Calculated properties

crystal, method, remark, single-path rate of place exchange between adatom and surface atom at 25 °C [s⁻¹], single-path rate of place exchange between adatom and surface atom at 100 °C [s⁻¹], single-path rate of place exchange between adatom and surface atom at 250 °C [s⁻¹], single-path rate of place exchange between adatom and surface atom at 400 °C [s⁻¹]
isolated Co adatom on Cu(100) with 25% Ge in the top layer, transition-state theory on r2SCAN+rVV10, "not checked against measurements; the adatom is metastable, as it's lower once it enters or rearranges the surface; the added element's arrangement is assumed; the prefactor is assumed, and may be tenfold off", 3.5e+06, 5.9e+07, 1.5e+09, 8.9e+09
isolated Cu adatom on Mo(110) with 25% Au in the top layer, transition-state theory on r2SCAN+rVV10, "not checked against measurements; the added element's arrangement is assumed; the prefactor is assumed, and may be tenfold off", 22000, 1.4e+06, 1.7e+08, 2.5e+09